First-principles data

compound & symmetry & system & functional & remark & result \\
\hline
SrScIr4 & F-43m & - & MS2 & - & density of states within about 0.2 eV of the Fermi level 0.864 states/eV per atom \\
monoclinic Ti2Sc2O7 & C2/m & (010) in-plane biaxial strain of +1.5% & PET-OMat-S (machine-learned potential) & - & energy relative to the unstrained cell 3.918 meV/atom; mean in-plane stress, positive in tension 3.061 GPa \\
cubic Al4ZnMgS8 & F-43m & at the lattice parameters of MgZnAl4Se8 & GGA-PBE & - & calculated band gap 1.7 eV \\
hexagonal Ca3SSe2 & P-6m2 & P-6m2 ordered phase, 19% dissimilar pairs & GGA-PBE & - & volume 26 Å³ per atom \\
rhombohedral Ni3Mn4LiO12 & R-3 & - & r2SCAN meta-GGA & - & magnetic moment 0.8 μB per atom \\
cubic Ga3InAs4 & P-43m & - & GGA-PBE & - & volume 25 Å³ per atom \\
orthorhombic CuScOTe & Pmm2 & - & MACE-MPA-0 (machine-learned potential) & doubtful: it relaxed to a cell whose proportions differ from the given one's by over 8% & formation energy -1.5 eV per atom \\
orthorhombic Hf2MgO5 & Cmcm & - & DFT-LDA & doubtful: it includes the strain energy of another functional's geometry & formation energy -3.7 eV per atom \\